DFT results

| compound | theory | remark | result |
|---|---|---|---|
| BaPd(010) on Si2CN4(100) | r²SCAN+rVV10 | this method failed a lab check: work of separation | work of separation 1.47 J/m² |
| Bi2O2S(011) on tetragonal BaTiO3(100) | r²SCAN+rVV10 | - | work of separation 1.13 J/m²; shortest distance across 1.89 Å; interface dipole -1.51 eV |